{"formula": "SiO₂ on biaxially strained Si₀.₅Ge₀.₅(001) (in-plane lattice constant of Si)", "case": "Si dangling bond (backed by two Si and one Ge, a model of the Pb1 centre) near the interface, 1.0 Å into the Si0.5Ge0.5 from interface 1, total charge 0, reaction: Si• + HCl → Si-Cl + H", "xc": "DFT (r2SCAN)", "remark": "one path at one site in one model; not checked against measurements", "energy of reaction (final minus initial state) [eV]": 1.33}
{"formula": "dangling bond of N3≡Ga• type near the SiO₂ interface with both polar faces of Al₀.₂₅Ga₀.₇₅N", "case": "0.6 Å into the Al0.25Ga0.75N from interface 1, the metal face, (0001), of Al0.25Ga0.75N against SiO2, total charge 0, reaction: among the atoms of Ga-H + H′2, a step that breaks Ga-H and H-H and forms Ga-O and H-H", "xc": "hybrid DFT (HSE06)", "remark": "one path at one site in one model; the H2 is bound to the site; the products have a lower arrangement; not checked against measurements", "energy of reaction (final minus initial state) [eV]": 0.52}
{"formula": "a C dangling bond (backed by three Si) near the interface of SiO2 on the polar faces of 4H-SiC (model 3)", "case": "0.8 Å into the 4H-SiC from interface 2, the C face, (000-1), of 4H-SiC against SiO2, total charge +1, reaction: C-H + H in a bond of the channel → bare C + H2", "xc": "DFT (r2SCAN)", "remark": "one path at one site in one model; the bonds that change differ from those named; a lower spin state wasn't relaxed; the same calculation in HSE06 missed its lab check", "energy of reaction (final minus initial state) [eV]": 1.75}
{"formula": "near-interface As dangling bond with two As-Ga back bonds in Al₂O₃/As-terminated GaAs(001)", "case": "0.7 Å into the GaAs from interface 1, the upper As-terminated (001) face of GaAs against Al2O3, total charge 0, reaction: among the atoms of As-H + HF, a step that breaks As-H and F-H and forms As-As and H-H", "xc": "DFT (r2SCAN)", "remark": "one path at one site in one model; the start was held apart, and is no minimum; not checked against measurements", "energy of reaction (final minus initial state) [eV]": -1.38}
{"formula": "dangling bond on an As atom back-bonded to one As, one Ga and one In, near the interface between Al₂O₃ and In₀.₅Ga₀.₅As(001) terminated by As", "case": "1.3 Å into the In0.5Ga0.5As from interface 1, the upper As-terminated (001) face of In0.5Ga0.5As against Al2O3, total charge 0, reaction: among the atoms of As• + HCl, a step that breaks Al-O and Cl-H and forms As-H, Al-Cl, O-Al, O-Al, Al-O and Al-Cl", "xc": "DFT (r2SCAN)", "remark": "one path at one site in one model; may include a change elsewhere in the stack; the start is hardly a minimum; not checked against measurements", "energy of reaction (final minus initial state) [eV]": -2.11}
{"formula": "vacant O site near the boundary between Al₂O₃ and Al₀.₂₅Ga₀.₇₅N(0001)", "case": "1.1 Å into the amorphous Al2O3 from interface 1, the Ga face, (0001), of Al0.25Ga0.75N against Al2O3, total charge 0, reaction: the O vacancy + H2 → 2 H on its cations", "xc": "DFT (r2SCAN)", "remark": "one path at one site in one model; the start was held apart, and is no minimum; not checked against measurements", "energy of reaction (final minus initial state) [eV]": -2.17}